{"compound": "substitutional N at the O site in amorphous InGaZnO₄", "system": "oxygen position formerly bound to one gallium (1.83 Å) and two zinc atoms (1.93, 1.96 Å)", "method": "HISS", "remark": "a learned potential made the glass; not checked against measurements, and a related check on crystals missed; one site in one model", "reaction energy of filling the O vacancy (negative if favourable) (from ½N2, charge 0 when empty and -1 when filled, Fermi level at the conduction band minimum) [eV]": -0.09, "reaction energy of filling the O vacancy (negative if favourable) (from ½N2, charge +2 when empty and -1 when filled, Fermi level at the conduction band minimum) [eV]": -0.19}